Simulation summary

| Formula | Space group | Functional | Remark | Formation enthalpy [eV per atom] |
|---|---|---|---|---|
| ordered TaCuSiAs<sub>0.5</sub>P<sub>0.5</sub> | P4mm | r²SCAN | - | -0.34 |
| AgAl<sub>3</sub>P<sub>2</sub>Se<sub>2</sub> | P-4m2 | vdW-DF3-opt1 | - | -0.61 |
| LaNiPtGa | R3m | r2SCAN+rVV10 | - | -0.78 |
| Ir<sub>4</sub>NiAu | P4/mmm | MACE-MPA-0 (machine-learned potential) | - | 0.15 |
| InB<sub>4</sub>N<sub>5</sub> | Imm2 | SevenNet-0 (machine-learned potential) | - | -0.61 |
| Ca<sub>2</sub>MgPAs | Cmc2<sub>1</sub> | WC | - | -1.14 |
| Li<sub>2</sub>RhO<sub>2</sub>F | P-3m1 | SevenNet-0 (machine-learned potential) | - | -1.79 |
| AgBiF<sub>4</sub> | P4/mmm | PBEsol+D3(BJ) | - | -1.99 |
| Hf<sub>3</sub>TaC | Pm-3m | MACE-MPA-0 (machine-learned potential) | - | -0.22 |
| Al4N3P | Cm | PBEsol+D3 | doubtful: it includes the strain energy of another functional's geometry | -1.04 |
| Cu<sub>2</sub>AgB | R3m | r²SCAN | - | 0.44 |
| ordered In<sub>0.25</sub>Al<sub>0.75</sub>Sb<sub>0.25</sub>As<sub>0.75</sub> | P3m1 | LDA | - | -0.28 |
| PtPdCuSn | I-4m2 | rev-vdW-DF2 | - | -0.23 |
| VWMoSi6 | Fmm2 | TM | - | -0.62 |
| RhIrNi<sub>2</sub>Al<sub>4</sub> | Pmm2 | GGA-PBEsol | - | -0.82 |
| La3AuN3 | P4/mmm | r2SCAN+SOC | - | -1.35 |
| ordered Ge<sub>0.5</sub>Si<sub>2</sub>Sn<sub>0.5</sub>C<sub>2</sub> | I-4 | optB88-vdW | doubtful: it includes the strain energy of another functional's geometry | 0.16 |
| Ta<sub>2</sub>WC<sub>2</sub>Si | I4mm | GGA-PBEsol | - | -0.19 |
| LaRh2Li4 | I4/mmm | HSE06 | - | -0.12 |
| MgScIrSi | F-43m | LDA | - | -0.64 |
| InBPSb | R3m | GGA-PBEsol | - | 0.24 |
| RbLi2SbBr6 | R-3 | r²SCAN | - | -1.48 |
| Nb2AuC | R-3m | r2SCAN-L | - | -0.45 |
| SrTaP<sub>2</sub>O<sub>8</sub> | C2/m | r²SCAN | - | -2.76 |
| ScAgIn | Amm2 | GGA-PBEsol | - | -0.38 |
| ScAg<sub>5</sub>Si | P4/mmm | MACE-MPA-0 (machine-learned potential) | - | 0.02 |
| ordered Ge<sub>0.25</sub>Sn<sub>0.75</sub> | Cmme | r2SCAN+rVV10 | doubtful: it includes the strain energy of another functional's geometry | 0.14 |
| AuAlSeTe | I2<sub>1</sub>2<sub>1</sub>2<sub>1</sub> | PET-MAD-S 1.6 (machine-learned potential) | - | -0.45 |
| TiSn | P6<sub>3</sub>/mmc | AM05 | - | -0.11 |
| ordered Ge<sub>0.375</sub>Si<sub>0.625</sub> | I-42m | r²SCAN | - | 0.01 |
| NaFePb<sub>2</sub>O<sub>6</sub> | R3 | HSE06 | - | -0.99 |
| CdPbS2 | P4/mmm | optB88-vdW | - | -0.66 |